First-principles data

r2SCAN run on Fe2BeP (Fm-3m) finished: 400–700 nm absorption cross section per volume of a sphere in water in the small-particle limit = 12 μm²/μm³, 700–1350 nm absorption cross section per volume of a sphere in water in the small-particle limit = 9.3 μm²/μm³
r2SCAN+rVV10 run on tetragonal Ba2PtBiN (P4/mmm) finished: 400–700 nm absorption cross section per volume of a sphere in water in the small-particle limit = 19 μm²/μm³, 700–1350 nm absorption cross section per volume of a sphere in water in the small-particle limit = 3.6 μm²/μm³
r2SCAN run on tetragonal TiNb14Al (P4/mmm) finished: 400–700 nm absorption cross section per volume of a sphere in water in the small-particle limit = 14 μm²/μm³, 700–1350 nm absorption cross section per volume of a sphere in water in the small-particle limit = 3.2 μm²/μm³
r2SCAN run on LaPd3O4 (Pm-3n) finished: 400–700 nm absorption cross section per volume of a sphere in water in the small-particle limit = 18 μm²/μm³, 700–1350 nm absorption cross section per volume of a sphere in water in the small-particle limit = 8.2 μm²/μm³
r2SCAN run on hexagonal BaPd6Ga4 (P-6m2) finished: 400–700 nm absorption cross section per volume of a sphere in water in the small-particle limit = 18 μm²/μm³, 700–1350 nm absorption cross section per volume of a sphere in water in the small-particle limit = 5.0 μm²/μm³
r2SCAN run on tetragonal HfAg4 (I4/m) finished: 400–700 nm absorption cross section per volume of a sphere in water in the small-particle limit = 17 μm²/μm³, 700–1350 nm absorption cross section per volume of a sphere in water in the small-particle limit = 3.2 μm²/μm³
r2SCAN run on LaPd4As2 (P42/mnm) finished: 400–700 nm absorption cross section per volume of a sphere in water in the small-particle limit = 19 μm²/μm³, 700–1350 nm absorption cross section per volume of a sphere in water in the small-particle limit = 5.6 μm²/μm³
r2SCAN run on orthorhombic La2Cu5Au5 (Pmmm) finished: 400–700 nm absorption cross section per volume of a sphere in water in the small-particle limit = 24 μm²/μm³, 700–1350 nm absorption cross section per volume of a sphere in water in the small-particle limit = 5.5 μm²/μm³
r2SCAN run on Mg2RhSn2 (C2/m) finished: 400–700 nm absorption cross section per volume of a sphere in water in the small-particle limit = 17 μm²/μm³, 700–1350 nm absorption cross section per volume of a sphere in water in the small-particle limit = 5.8 μm²/μm³
r2SCAN run on hexagonal Y3IrGa3Si2 (P-62m) finished: 400–700 nm absorption cross section per volume of a sphere in water in the small-particle limit = 9.0 μm²/μm³, 700–1350 nm absorption cross section per volume of a sphere in water in the small-particle limit = 2.8 μm²/μm³
r2SCAN run on hexagonal TaCoAs (P-62m) finished: 400–700 nm absorption cross section per volume of a sphere in water in the small-particle limit = 12 μm²/μm³, 700–1350 nm absorption cross section per volume of a sphere in water in the small-particle limit = 4.4 μm²/μm³
r2SCAN run on tetragonal La3Ti2N6 (I4/mmm) finished: 400–700 nm absorption cross section per volume of a sphere in water in the small-particle limit = 7.1 μm²/μm³, 700–1350 nm absorption cross section per volume of a sphere in water in the small-particle limit = 2.9 μm²/μm³
r2SCAN run on orthorhombic Pt5Cu (Cmmm) finished: 400–700 nm absorption cross section per volume of a sphere in water in the small-particle limit = 12 μm²/μm³, 700–1350 nm absorption cross section per volume of a sphere in water in the small-particle limit = 2.0 μm²/μm³
r2SCAN run on tetragonal FePd6Au (P4/mmm) finished: 400–700 nm absorption cross section per volume of a sphere in water in the small-particle limit = 15 μm²/μm³, 700–1350 nm absorption cross section per volume of a sphere in water in the small-particle limit = 3.3 μm²/μm³
r2SCAN run on SmAu3Al7 (R-3c) finished: 400–700 nm absorption cross section per volume of a sphere in water in the small-particle limit = 10 μm²/μm³, 700–1350 nm absorption cross section per volume of a sphere in water in the small-particle limit = 3.4 μm²/μm³
r2SCAN run on shandite-type Pd3Pb2S2 finished: 400–700 nm absorption cross section per volume of a sphere in water in the small-particle limit = 15 μm²/μm³, 700–1350 nm absorption cross section per volume of a sphere in water in the small-particle limit = 5.3 μm²/μm³
r2SCAN run on tetragonal Ni2PtZn (P4/mmm) finished: 400–700 nm absorption cross section per volume of a sphere in water in the small-particle limit = 16 μm²/μm³, 700–1350 nm absorption cross section per volume of a sphere in water in the small-particle limit = 3.9 μm²/μm³
r2SCAN run on hexagonal Zr6IrIn2 (P-62m) finished: 400–700 nm absorption cross section per volume of a sphere in water in the small-particle limit = 15 μm²/μm³, 700–1350 nm absorption cross section per volume of a sphere in water in the small-particle limit = 5.6 μm²/μm³
r2SCAN run on HfPdAuIn (F-43m) finished: 400–700 nm absorption cross section per volume of a sphere in water in the small-particle limit = 18 μm²/μm³, 700–1350 nm absorption cross section per volume of a sphere in water in the small-particle limit = 5.8 μm²/μm³
r2SCAN run on cubic CoInSn (F-43m) finished: 400–700 nm absorption cross section per volume of a sphere in water in the small-particle limit = 16 μm²/μm³, 700–1350 nm absorption cross section per volume of a sphere in water in the small-particle limit = 5.5 μm²/μm³
r2SCAN run on orthorhombic PtTi6N4 (Cmcm) finished: 400–700 nm absorption cross section per volume of a sphere in water in the small-particle limit = 19 μm²/μm³, 700–1350 nm absorption cross section per volume of a sphere in water in the small-particle limit = 5.0 μm²/μm³
r2SCAN run on Rh2CuZn3 (Cmmm) finished: 400–700 nm absorption cross section per volume of a sphere in water in the small-particle limit = 18 μm²/μm³, 700–1350 nm absorption cross section per volume of a sphere in water in the small-particle limit = 5.1 μm²/μm³
r2SCAN run on orthorhombic Rh6AuZn5 (Immm) finished: 400–700 nm absorption cross section per volume of a sphere in water in the small-particle limit = 18 μm²/μm³, 700–1350 nm absorption cross section per volume of a sphere in water in the small-particle limit = 5.8 μm²/μm³
r2SCAN run on tetragonal Y2ScAlO (P4/mmm) finished: 400–700 nm absorption cross section per volume of a sphere in water in the small-particle limit = 19 μm²/μm³, 700–1350 nm absorption cross section per volume of a sphere in water in the small-particle limit = 4.0 μm²/μm³
r2SCAN run on tetragonal PrPd2Si2 (I4/mmm) finished: 400–700 nm absorption cross section per volume of a sphere in water in the small-particle limit = 26 μm²/μm³, 700–1350 nm absorption cross section per volume of a sphere in water in the small-particle limit = 6.1 μm²/μm³
r2SCAN+rVV10 run on hexagonal BaGeSb (P-6m2) finished: 400–700 nm absorption cross section per volume of a sphere in water in the small-particle limit = 11 μm²/μm³, 700–1350 nm absorption cross section per volume of a sphere in water in the small-particle limit = 12 μm²/μm³
r2SCAN+rVV10 run on trigonal NbTeSe (P3m1) finished: 400–700 nm absorption cross section per volume of a sphere in water in the small-particle limit = 16 μm²/μm³, 700–1350 nm absorption cross section per volume of a sphere in water in the small-particle limit = 7.1 μm²/μm³
r2SCAN run on tetragonal ZrIrPt2 (P4/mmm) finished: 400–700 nm absorption cross section per volume of a sphere in water in the small-particle limit = 7.2 μm²/μm³, 700–1350 nm absorption cross section per volume of a sphere in water in the small-particle limit = 3.8 μm²/μm³
r2SCAN+rVV10 run on VMoS4 (P-6m2) finished: 400–700 nm absorption cross section per volume of a sphere in water in the small-particle limit = 5.8 μm²/μm³, 700–1350 nm absorption cross section per volume of a sphere in water in the small-particle limit = 1.2 μm²/μm³
r2SCAN run on hexagonal LaPdAu (P-62m) finished: 400–700 nm absorption cross section per volume of a sphere in water in the small-particle limit = 17 μm²/μm³, 700–1350 nm absorption cross section per volume of a sphere in water in the small-particle limit = 6.7 μm²/μm³
r2SCAN run on tetragonal Pd5Cu2In (I4/mmm) finished: 400–700 nm absorption cross section per volume of a sphere in water in the small-particle limit = 19 μm²/μm³, 700–1350 nm absorption cross section per volume of a sphere in water in the small-particle limit = 4.3 μm²/μm³
r2SCAN run on Mg2PtZn6 (P-3m1) finished: 400–700 nm absorption cross section per volume of a sphere in water in the small-particle limit = 14 μm²/μm³, 700–1350 nm absorption cross section per volume of a sphere in water in the small-particle limit = 2.4 μm²/μm³